Calculated properties

Within PET-OMat-S (machine-learned potential), CaIn2Se4 (space group Fd-3m) is found to have a volume of 29.4 Å^3/atom.